DFT results

We ran r2SCAN with independent particles and HSE06's gap on trigonal CaSi2Se2 (P-3m1) and found that its spread of the absorption onset energy E_onset between polarisations is 1.24 eV, its independent-particle electronic dielectric constant is 7.26, its theoretical maximum solar cell efficiency for a film 500 nm thick is 26.8 % and its optical absorption coefficient α at 589 nm is 3.43 per μm. We ran r2SCAN on hexagonal La3AlTiS7 (P63) and found that its density ρ is 4.27 g/cm3, its formation energy ΔEcp relative to the most competing phases is 0 meV atom⁻¹ and its atomisation energy per atom is 5.53 eV atom⁻¹. When orthorhombic BaTa3Nb5O14 (Pmc21) is calculated with r2SCAN, the modulus of rigidity is 120 GPa and the tensile modulus is 299 GPa. We ran r2SCAN+rVV10 on monoclinic Sr4SnTe5 (C2/m) and found that its cell volume per atom is 36.2 Å³/atom. When the (110) surface of cubic MgRh2Se4 (Fd-3m) is calculated with r2SCAN+rVV10, the surface energy σ is 1.12 J m⁻². We ran r2SCAN+rVV10 on MgPd3In4 (Im-3m) and found that its bulk modulus is 109 GPa. We ran r2SCAN on the (11-22) surface of hexagonal niobium nitride (NbN) (P-62m) and found that its surface energy σ is 2.54 J m⁻². We ran r2SCAN on hexagonal Ti3SiC3 (P63mc) and found that its density ρ is 4.43 g/cm3, its atomisation energy per atom is 6.69 eV atom⁻¹ and its N(EF) is 0.367 per eV per atom. When tetragonal Mn4Ni2Al3 (I4/mmm) is calculated with r2SCAN, the formation enthalpy is -0.36 eV atom⁻¹. When cubic LiCaPtSb (F-43m) is calculated with r2SCAN+rVV10, the cell volume per atom is 18.8 Å³/atom. When monoclinic ZrTi3O8 (P2) is calculated with r2SCANh, the computed bandgap energy is 4.09 eV. Experiment gives Ga2Se3 (phase not stated) a band gap of 1.9 eV. Experiment gives Ga2Se3 (α, sphalerite, F-43m) a smallest direct gap of 2.1 eV. When tetragonal gallium(III) selenide (Ga2Se3) (I-42d) is calculated with HSE06, the computed smallest direct gap is 1.82 eV, the bandgap calculated with spin–orbit coupling (SOC) is 1.74 eV, the density ρ is 5.00 g/cm3 and the formation energy ΔEcp relative to the most competing phases is 20 meV atom⁻¹. We ran rev-vdW-DF2 on orthorhombic SrCa3Bi2O2 (Fmm2) and found that its cell volume per atom is 25.7 Å³/atom. We ran r2SCAN on hexagonal Zr7TaN8 (P63/mmc) and found that its formation enthalpy is -1.84 eV atom⁻¹. When trigonal Mo3N4H (P3m1) is calculated with PBEsol, the formation enthalpy is -0.53 eV atom⁻¹. When trigonal Sc3NbBe4Si4 (P-3m1) is calculated with r2SCAN, the cell volume per atom is 14.4 Å³/atom.